DFT results

* SiHOC(CH3)(CHC(CH3)(O))(ads) on Rh(100): rev-vdW-DF2 (remark: this method missed its lab check; some starts fell apart, so it may be short-lived) formation energy relative to CH4(g), H2O(g), SiH4(g) and H2(g) 1.53 eV
* interfacial As dangling bond backed by three Ga, with F added, in HfO2/GaAs(110), 0.9 Å from interface 1 into the GaAs, whose upper (110) face abuts HfO2: r2SCAN (remark: one site in one model; the site was built around H, so may be tight; a lower structure may be missing; the passivant doesn't stay bonded at the defect; the defect moves or rebonds away from this site; not checked against measurements) Eb vs. free F atom (EF = EV of GaAs, positive when bound) 4.66 eV, F binding energy Eb (free-atom reference, positive if bound, EF at GaAs midgap) 5.09 eV, binding energy with respect to free atomic fluorine for a Fermi level at the GaAs conduction-band edge (positive means favourable) 5.52 eV
* Bi atom occupying an W site in amorphous W4N, arithmetic mean over sites: r2SCAN (remark: not checked against measurements; a learned potential made the glass; only 1 site gave a value; sites were chosen for an easy hop of the host's atom) barrier to jump into a neighbouring W vacancy 0.37 eV, activation energy of the vacancy hop relative to that of W itself (difference in barriers minus vacancy binding) -2.38 eV
* tetragonal AlN2Ti (space group I4_1/amd), Cd_Ti, ordered phase of the alloy: r2SCAN Cd Bader charge 1.11 e, local magnetic moment on Cd 0 μ_B, relaxation volume 7.7 Å³, shortest cadmium-nitrogen distance 2.20 Å
* amorphous-phase Ni60Al15C25, melt-quenched, ferromagnetic initial moments, static lattice, two-current model: PBEsol + Kubo-Greenwood (remark: this method missed its lab check on glasses; some light atoms bonded to each other; a learned potential made the glass) electrical resistivity in the T → 0 limit 188 μΩ-cm
* (101) surface of α-cristobalite SiO2 with a single-silanol density of 4.9 nm⁻², surface O atom (bonded to Si, and to Sb of the adsorbate; 0.4 Å below the adsorbate-free surface's top heavy atom) beside the adsorbed product of the step O-Sb(OEt)2* + Se(SiMe3)2 → O-Sb(OEt)(Se(SiMe3))* + SiMe3(OEt) (earlier: Sb(OEt)3 binds at O-H and loses OEt as EtOH), 0.61 nm⁻² coverage: r2SCAN on r2SCAN+rVV10 geometries (remark: the product may have lower forms) ground-state q_Bader(O) -1.47 e
* gas-phase ligand exchange SiF4 + Al(N(CH3)2)3 → SiF3N(CH3)2 + Al(N(CH3)2)2F: ωB97X-D3(BJ) d(Si–N) of the new bond in the first product 1.67 Å, Mayer's bond order for the new silicon-nitrogen bond in the first-listed product 1.26, partial atomic charge (Hirshfeld) on Si in product 1 0.60 e, Al-F bond length in the second product (bond formed by the reaction) 1.66 Å, Mayer's bond order for the new aluminum-fluorine bond in the second-listed product 1.05, Hirshfeld partial charge q(Al) in the second product 0.64 e
* adsorbate-free β-Ga2O3(010), etch step PF3(g) → F (on 2 Ga) + PF2 (on 1 Ga and 1 O), with the surface's Ga-O parted (PF3 breaking its P-F bond), 1.37 nm² surface cell: r2SCAN+rVV10 (remark: not checked against measurements; the path starts from an adduct; the saddle covers only a later part of the step; the saddle covers only part of the step; the surface is metastable, as it has a lower form) reverse barrier 1.95 eV